crystal  space group  system  measured  theory  remark  result
CoPt3Ni2  No. 12  -  -  DFT-PBEsol  -  formation energy 0.0 eV per atom
Cu2NiSn  No. 216  at 5 GPa  -  DFT-PBEsol  -  density of states within about 0.2 eV of the Fermi level 0.378 states/eV per atom; mean Fermi velocity 8.542 10⁵ m/s
Ti2N2O  Cmc21  +0.5% uniaxial strain along [100]  -  DFT-PBEsol  doubtful  hole mass (harmonic mean over directions) 1.980 m_e
AuSiAs  F-43m  -  -  DFT-PBEsol  -  bulk modulus 109 GPa
ordered GaTe0.25Se0.75  No. 10  +4.5% biaxial strain in the (001) plane, other dimensions held  -  r2SCAN+D3(BJ)  -  calculated smallest direct gap 0.468 eV
lithium chromium titanate  No. 74  +0.8% biaxial strain in the (010) plane  -  rigid-ion Morse (force field)  -  energy relative to the unstrained cell 1.187 meV/atom; mean in-plane stress, positive in tension 2.216 GPa
ordered In0.8Ga0.2P0.6Sb0.4  No. 160  -4.5% biaxial strain in the (11-20) plane, other dimensions held  -  DFT-PBEsol  -  mean distance to the nearest neighbour 2.494 Å; shortest distance from In to its first shell of neighbours 2.457 Å; longest distance from In to its first shell of neighbours 2.706 Å
CoNiGeSi  No. 11  +2.25% uniaxial strain along [001]  -  DFT-PBE  -  volume 13 Å³ per atom
ordered Cd0.5Zn0.5Te  No. 160  -3% biaxial strain in the (0001) plane  -  DFT-PBEsol  -  lattice constant a 4.288 Å; lattice constant c 22.29 Å; density 6.077 g/cm³; mean distance to the nearest neighbour 2.647 Å; shortest distance from Zn to its first shell of neighbours 2.611 Å; longest distance from Zn to its first shell of neighbours 2.625 Å
γ-tungsten(VI) oxide  -  -1% uniaxial strain along [010]  -  DFT-PBEsol  doubtful  hole mass (harmonic mean over directions) 1.850 m_e
RuCo  No. 166  -  -  DFT-PBEsol  -  Drude plasma energy (along c) 6.436 eV; resistivity times mean free path, ρλ (mean over directions) 4.609 10⁻¹⁶ Ω m²; resistivity times mean free path, ρλ (in the basal plane) 4.136 10⁻¹⁶ Ω m²; resistivity times mean free path, ρλ (along c) 5.973 10⁻¹⁶ Ω m²
ordered Cd0.5Zn0.5SiO3  No. 146  -  -  DFT-PBEsol  doubtful  hole mass (harmonic mean over directions) 2.074 m_e
GaB2N2Sb  No. 8  -  -  PBE+D4  -  electron effective mass 0.16 electron masses
CuSnO2  No. 99  -  -  DFT (LDA)  -  volume 15 Å³ per atom
cinnabar mercury telluride  -  -  HgTe (zincblende, F-43m): band gap 0.0 eV (298 K, zero-gap, direct)  PBEsol+D3(BJ)  -  calculated smallest direct gap 0.648 eV
GeSi2N4  No. 6  +1% biaxial strain in the (100) plane  -  DFT-PBEsol  doubtful  energy relative to the unstrained cell 2.511 meV/atom
ZrCoP  No. 216  -  -  DFT-PBE  doubtful  electron effective mass 2.48 electron masses
Zn3Au3GaSb  No. 160  -  -  DFT-PBE  -  volume 19 Å³ per atom
Mn2SiMoO7  No. 8  -  -  DFT-PBEsol  -  magnetic moment 0.9 μB per atom
ordered Hf0.5Zr0.5N  No. 59  +2% biaxial strain in the (001) plane  -  SevenNet-0 (machine-learned potential)  -  volume 12 Å³ per atom
ZrCo6Ge3Si3  P-6m2  -  -  DFT (LDA)  doubtful: it includes the strain energy of another functional's geometry  formation energy -0.6 eV per atom
ZrS2  Pca21  -  ZrS2 (hexagonal, P-3m1): formation enthalpy -577.4 kJ/mol (298 K)  PET-OMAD-S (machine-learned potential)  -  formation energy -1.5 eV per atom
ordered Hf0.5Zr0.5GeO4  No. 82  -  -  GLLB-SC  -  calculated band gap 6.7 eV
CoAuAs2S2  P21  +1.5% biaxial strain in the (010) plane  -  DFT-PBE  -  longest distance from As to its first shell of neighbours 2.665 Å; strain normal to the (010) plane -1.102 %